Sr2NiCuSb2 (P-6m2), neutral Ni vacancy, 24-atom cell, from the pure elements
functional: LDA
remark: doubtful: it includes the strain energy of another functional's geometry
formation energy E<sub>f</sub>: 0.06 eV